Computed values

As2BaFe2(103) surface [No. 139] by r2SCAN => surface energy σ 0.7 J/m²